At the BLYP level, a neutral aluminum interstitial (Al_{i}) in tetragonal gamma-LiAlO2 (32-atom cell, from the pure elements) (remark: doubtful: it includes the strain energy of another functional's geometry) shows a defect formation energy of 5.40 eV.

At the SevenNet-0+D3(BJ) (machine-learned potential) level, a neutral germanium vacancy defect (VGe) in rutile GeO2 in P42/mnm (24-atom cell, Ge-rich) shows a defect formation energy of 11.97 eV.